In₂O₃ in the amorphous state, O atom (bonded to 3 In; 1.91 Å from the defect) at interstitial H (charge +1; as a hydroxyl; nearest metals In at 2.9 Å, In at 2.9 Å, In at 2.9 Å, In at 3.1 Å and In at 3.1 Å)
functional: HSE06 on r2SCAN geometries
remark: such values missed their lab check; a learned potential made the glass
¹⁷O quadrupole coupling C_Q (eQV_zz/h): 3.45 MHz

Co₄Sb₁₂Sn [Im3̄], structure optimized with r2SCAN
functional: r2SCAN+SOC + Boltzmann transport with a constant mean free path
remark: not checked against measurements
orbital magnetoresistance with the field perpendicular to the current (three-axis average, field × mean free path = 100 T nm): 2.4 %
orbital magnetoresistance with the field perpendicular to the current (three-axis average, field × mean free path = 1000 T nm): 66 %
relative resistivity change from orbital motion in a longitudinal magnetic field, averaged over three axes at Bℓ = 100 T nm: 0.68 %
relative resistivity change from orbital motion in a longitudinal magnetic field, averaged over three axes at Bℓ = 1000 T nm: 10 %

elemental silicon [Fd3̄m], cleavage through a sheet of S on Si sites in the (111) plane, S areal density 1.95 nm⁻², i.e. 1 per 4 in-plane primitive cells, uncharged cell, interlayer spacing 2.36 Å at the cut
functional: DFT-r2SCAN
remark: not checked against measurements
change in work of separation per S solute atom vs. the undoped crystal, without surface relaxation: -0.50 eV
σ_max of the rigid traction–separation curve: 22.8 GPa
relative change in peak traction with respect to the pure crystal: 2.4 %

sliding parallel H-MoTe₂ bilayer (initial stacking AbA BcB, final stacking AbA CaC), P = 1 GPa along the layer normal, ABC notation starting at the bottom, uppercase for anion sites
functional: r2SCAN+rVV10
remark: not checked against measurements
monolayer 2D elastic constant C11: 90.9 N/m
monolayer 2D elastic constant C12: 20.8 N/m